DFT results

Ti2TcAl (P4/mmm), (001) surface
functional: DFT-r2SCAN
adsorption energy of OH calculated with the r²SCAN functional: -1.86 eV
r²SCAN adsorption energy of Cl: -2.42 eV
difference in adsorption energy (Cl minus OH) at the r2SCAN level: -0.56 eV

hexagonal Be₃Cu(101̄0) surface (P6₃/mmc)
functional: DFT-r2SCAN
adsorption energy of OH calculated with the r²SCAN functional: -0.76 eV
r²SCAN adsorption energy of Cl: -1.11 eV
difference in adsorption energy (Cl minus OH) at the r2SCAN level: -0.34 eV